DFT results

| formula | symmetry | functional | calculated direct band gap [eV] |
|---|---|---|---|
| CdMgSSe | P3m1 | DFT-LDA | 1.600 |